r²SCAN+rVV10 with HSE06 band edges run on As22Ba13Si6Sn8 (I-42m), O substitutional on As, 8g site at (0.19, 0, 0.5), under growth conditions most favorable to the defect (remark: further charges may be stable) finished: defect formation energy E^f for a mid-gap Fermi level = 1.34 eV
r²SCAN with HSE06 band edges run on Mg2SSe (R-3m), N substitutional on S, growth conditions giving the lowest defect formation energy (remark: further charges may be stable) finished: defect formation energy E^f for a mid-gap Fermi level = 1.05 eV
r²SCAN with HSE06 band edges run on BaGaHSn (P3m1), Dy substitutional on Ba, host decomposition products as atomic reservoirs finished: defect formation energy E^f for a mid-gap Fermi level = 1.45 eV
r²SCAN with HSE06 band edges run on BiO6VZn2 (P-1), Li substitutional on Zn, Wyckoff 2i, x = 0.28, y = 0.39, z = 0.67, growth conditions giving the defect its lowest formation energy finished: defect formation energy E^f for a mid-gap Fermi level = 0.54 eV